Simulation summary

Compound & Case & Theory & Remark & Reaction threshold energy from thermochemistry at 0 K [eV] \\
\hline
gas-phase dissociative electron attachment e⁻ + Hf(NMe2)3(O2CH) → Hf(NMe2)3 + O2CH⁻ & - & PBE0-D3(BJ)//ωB97X-D3(BJ) & not checked against measurements & 2.35 \\
the gas-phase dissociative electron attachment e⁻ + Hf(NMe2)3(OSiH3) → Hf(NMe2)3 + SiH3O⁻ & - & ωB97M-V//ωB97X-D3(BJ) & not checked against measurements & 3.05 \\
the gas-phase ion-pair formation e⁻ + AlCl2(SMe) → AlCl2⁻ + SMe⁺ (rearranged) + e⁻ & - & B2GP-PLYP-D3(BJ)//ωB97X-D3(BJ) & not checked against measurements & 9.40 \\
gas-phase ion-pair formation e⁻ + HfBr(NMe2) → HfBr⁻ + NMe2⁺ (rearranged) + e⁻ & - & r2SCAN-D4//ωB97X-D3(BJ) & not checked against measurements; the spin-orbit correction may lower a closed shell slightly too much & 9.30 \\
gas-phase dissociative ionization e⁻ + Y(OH)(OEt)2 → Y(OH)(OEt)⁺ + OEt + 2 e⁻ & - & ωB97M-V//ωB97X-D3(BJ) & not checked against measurements; a structure keeps a stray imaginary mode & 10.19 \\
gas-phase ion-pair formation e⁻ + HfF4(NCMe) → HfF3(NCMe)⁺ + F⁻ + e⁻ & NCMe: acetonitrile & CCSD(T)//ωB97X-D3(BJ) & not checked against measurements & 9.13 \\
gas-phase ion-pair formation e⁻ + GeCl3(hfac) → GeCl2(hfac)⁺ + Cl⁻ + e⁻ & hfac: hexafluoroacetylacetonato & PBE0-D3(BJ)//ωB97X-D3(BJ) & not checked against measurements & 6.75 \\
gas-phase ion-pair formation e⁻ + Co(CO)2(NO)(NCMe) → Co(CO)2(NCMe)⁺ (rearranged) + NO⁻ + e⁻ & NCMe: acetonitrile & PBE0-D3(BJ)//ωB97X-D3(BJ) & not checked against measurements & 7.40 \\
e + Ta(SH)5 → SH + Ta(SH)4+ + 2e (dissociative ionization, gas phase) & - & CCSD(T)//ωB97X-D3(BJ) & not checked against measurements & 9.40 \\
gas-phase dissociative electron attachment e⁻ + SbH(tBu)2 → Sb(tBu)2⁻ + H & - & B2GP-PLYP-D3(BJ)//ωB97X-D3(BJ) & not checked against measurements & 1.66 \\
gas-phase ion-pair formation e⁻ + La(OEt)3 → La(OEt)2⁺ + OEt⁻ + e⁻ & - & PBE0-D3(BJ)//ωB97X-D3(BJ) & not checked against measurements & 7.66 \\
gas-phase dissociative electron attachment e⁻ + La(OH)(OiPr)2 → La(OH)(OiPr)⁻ + OiPr & - & ωB97M-V//ωB97X-D3(BJ) & not checked against measurements & 4.14 \\